Simulation summary

[rev-vdW-DF2] SiO2(101) (α-cristobalite, 4.9 single silanols/nm²), band of the Si-O stretch of OH bonded to Hf and Si (one mode per cell) at the reacting site after the step Ge-O-H* + Hf(NMe2)4 → Ge-O-Hf(NMe2)3* + HNMe2 (earlier: GeCl4 binds at O-H and loses Cl as HCl, then H2O replaces the grafted group's Cl with OH, releasing HCl (three times)), 1.6 nm² supercell (remark: such values missed their lab check in r2SCAN+rVV10; the product may have lower forms): harmonic wavenumber = 849 cm-1